ZnSc$_2$Si (space group P4/mmm), at 6 gigapascals | WC | calculated band gap 0.00 eV